Computed values

PBE predicts that RuRhAl2 (P4/mmm) (-2% strain applied along the [110] axis) has a calculated E_g of 0.00 eV. PBE gives Ge2Mo3C3Sn2 (P3m1) a calculated E_g of 0.00 eV. r2SCAN predicts that Ga4Sb3Bi (P-4m2) has a calculated E_g of 0.00 eV. HSE06@PBE predicts that tetragonal thallium indium ditelluride (I4/mcm) (+1.5% shear, axes [100] and [001]) has a calculated E_g of 1.03 eV. As measured, unstrained TlInTe2 (I4/mcm) has a band gap of 0.86 eV (indirect).